{"compound": "LaF₃(0001)", "system": "reaction La(OH)* + 2 F* → La vacancy + LaF2(OH)(g) at a top La atom (originally bonded to 9 F), 1.33 nm² surface cell", "method": "rev-vdW-DF2//r2SCAN+rVV10", "remark": "not checked against measurements", "E_des of the etch product [eV]": 5.42}
{"compound": "Si₃N₄ on (001)-oriented Si", "system": "mean line of the regular N atoms inside the amorphous Si3N4 in a stack", "method": "r2SCAN ΔSCF on HSE06 geometries", "remark": "one small model of the interface", "N 1s BE (vs. Si VBM, calibrated to one measured peak) [eV]": 397.53}
{"compound": "Ru_n (n = 6) on an α-cristobalite SiO₂(101) slab carrying 4.9 surface NH₂ groups/nm²", "system": "most stable configuration found, no reaction with the surface", "method": "rev-vdW-DF2", "remark": "the same calculation in r2SCAN+rVV10 missed its lab check; may include a change of the surface itself; the surface is metastable, as it has a lower form", "E_form per atom (vs. bulk metal) [eV]": 2.85, "E_bind per atom, free-atom reference (positive = stable) [eV]": 4.31, "energy to split into supported clusters of 4 and 2 atoms [eV]": 4.78}
{"compound": "unsupported (111) nanosheet comprising 3 cationic layers of orthorhombic Pca21-HfO₂", "system": "P ∥ c, 4 H₂O(ads) per face, 45 Å² cell", "method": "r2SCAN+rVV10", "remark": "the same calculation in HSE06 missed its lab check; some molecules are loosely bound and turn easily; sensitive to the arrangement of H; the k-mesh can miss a band edge", "bulk-referenced ionization potential of the positively polarized surface [eV]": 5.52, "bulk-referenced IP on the negative side of the polarization [eV]": 7.98}
{"compound": "4H-CSi", "space_group": "P6₃mc", "system": "defect pair of an interstitial H atom and an Al-for-Si substitution, ground-state configuration in each charge state", "method": "DD-r2SCAN", "remark": "the pair may not be bound; not checked against measurements", "lowest principal value of the force dipole tensor at defect charge q = -2, Fermi level at the top of the valence band (positive when it dilates the crystal) [eV]": 5.7, "intermediate principal double-force moment of the defect (elastic dipole, positive = expansive), charge -2, Fermi level at the top of the valence band [eV]": 6.6, "P_max(q = -2, EF = E_VBM), largest eigenvalue of the elastic dipole tensor (positive = expansion) [eV]": 17.1}
{"compound": "unsupported (111) nanosheet comprising 5 cationic layers of orthorhombic Pca21-ZrO₂", "system": "P along c, adsorption of 2 OH⁻ on the P+ surface and 2 H⁺ on the P− surface per 46 Å²", "method": "r2SCAN+rVV10", "remark": "not checked against measurements; includes the effect of the field from its faces' net charge", "surface excess energy per unit area relative to the parent crystal and gaseous H₂O at 0 K, averaged over both sides [J/m²]": 0.867, "energy with respect to the bulk monoclinic (P21/c) phase and isolated H₂O at 0 K [meV per cation]": 282.5, "ΔE_rxn per pair of charges added to the faces (clean-slab reference, H₂O consumed, exothermic if negative) [eV]": -2.060}
{"compound": "H_i in a-InGaZnO₄ (quench rate 3 K/ps)", "system": "charge state -1, OH group bound to Ga (1.86 Å) and Zn (1.96 Å) through O, H···O distance to the next O 1.76 Å", "method": "r²SCAN", "remark": "a learned potential made the glass; this method's wavenumbers just missed their lab check", "ω(O-H), harmonic stretch [cm-1]": 3376, "d_O-H [Å]": 0.982, "QB(H) [e]": 0.61}
{"compound": "the reaction Mo(HF)(NH)* → Mo(NH)* + HF* on Mo/N-terminated β-Mo2N(001)", "method": "harmonic transition-state theory on optB88-vdW//rev-vdW-DF2", "remark": "the same calculation in rev-vdW-DF2 missed its lab check on barriers; the program warned about an electronic state", "log10(k_rev/s⁻¹) at 300 °C, per site at unit coverages": 11.2}
{"compound": "clean α-Al₂O₃(0001) surface", "system": "O atom (bonded to C, and to Al of the surface) of intact adsorbed acetone, coverage = 0.73/nm2", "method": "r2SCAN ΔSCF on r2SCAN+rVV10 geometries", "remark": "not checked against measurements", "initial-state part of the O 1s shift (relative to O bonded to C in gaseous acetone) [eV]": 2.47}
{"compound": "bare Mo(110)", "system": "reaction [C5H7O2]* + Mo(NtBu)2(NMe2)2 → NMe2* + [C5H7O2]Mo(NtBu)2(NMe2)* (Mo(NtBu)2(NMe2)2 = bis(tert-butylimido)bis(dimethylamido)molybdenum) at a full inhibitor layer of acetylacetone (enol) (bound by Hacac → C5H7O2* + ½ H2; 3.3 per nm²), 1.54 nm² cell", "method": "optB88-vdW//r2SCAN+rVV10", "remark": "not checked against measurements; from a constrained structure, not a true saddle", "transition-state energy relative to the separated reactants [eV]": 3.66, "barrier height measured from the adsorbed state [eV]": 4.65}
{"compound": "the reaction SiCl3F* → SiCl3* + F* on Si-terminated Mo3Si(110)", "method": "harmonic transition-state theory on RPBE//rev-vdW-DF2", "remark": "DFT didn't follow the whole path; the reactant is unbound in this method, so this means little", "log₁₀ of the forward rate constant kf (s⁻¹) at 200 °C": 4.8, "log₁₀ of the forward rate constant kf (s⁻¹) at 300 °C": 6.1, "log₁₀ of the forward rate constant kf (s⁻¹) at 400 °C": 7.0}
{"compound": "CrB-type ScSi", "method": "RPBE", "remark": "not checked against measurements", "ballistic-limit conductance per cross-sectional area, current crossing the (001) plane [×10¹⁵ S/m²]": 0.806, "ballistic-limit conductance per cross-sectional area, current crossing the (100) plane [×10¹⁵ S/m²]": 0.248, "ballistic-limit conductance per cross-sectional area, current crossing the (010) plane [×10¹⁵ S/m²]": 0.316, "ballistic-limit conductance per cross-sectional area, current crossing the (110) plane [×10¹⁵ S/m²]": 0.266, "ballistic-limit conductance per cross-sectional area, current crossing the (101) plane [×10¹⁵ S/m²]": 0.619, "ballistic-limit conductance per cross-sectional area, current crossing the (011) plane [×10¹⁵ S/m²]": 0.760}